First-principles data

compound, case, method, remark, result
"CH₄ adsorbed on silanol-terminated α-cristobalite SiO₂(101), 4.9 single (non-geminal) silanols per nm²", "molecular adsorbate, areal density 0.61 nm⁻²", r²SCAN+rVV10, -, E_def(surface) 0.02 eV; molecular deformation energy on adsorption 0.00 eV; adsorbate-surface interaction energy E_int at the adsorbed geometry -0.19 eV; non-local dispersion part of the adsorption energy -0.09 eV; ΔZPE_ads 0.03 eV; highest harmonic wavenumber of the adsorbate 3152 cm^-1
gaseous Zn(OMe), name: methoxozinc, r²SCAN-D4//ωB97X-D3(BJ), not checked against measurements; the ion is at best metastable, adiabatic IE 8.50 eV
Ruddlesden-Popper Sr₂TiO₄ with 2 Ti replaced by Sn per 4 formula units, "lowest arrangement found, stress-free, space group Cmmm", r²SCAN+rVV10, not checked against measurements; its symmetry isn't settled, average Sr–ligand bond length 2.686 Å; smallest nearest-neighbor distance around Sr 2.408 Å; ECN of Sr 8.4; largest deviation of Sr from its ideal lattice site 0.06 Å; average Sn–ligand bond length 2.036 Å; smallest nearest-neighbor distance around Sn 2.025 Å
Al(N(CH₃)₂)Cl₂* → Al(N(CH₃)₂)Cl* + Cl* on the Al/Rh-terminated RhAl(110) surface, -, harmonic transition-state theory on optB88-vdW//rev-vdW-DF2, the same calculation in rev-vdW-DF2 missed its lab check on barriers, "log10(kf/s⁻¹) at 200 °C 11.2; log10(kf/s⁻¹) at 300 °C 11.5; log10(kf/s⁻¹) at 400 °C 11.7; log10 of the reverse rate coefficient in s⁻¹ per surface site at 300 °C, for unit coverages of the reacting species 10.2; log10 of the reactive uptake coefficient per gas-surface collision at T = 300 °C 0.0"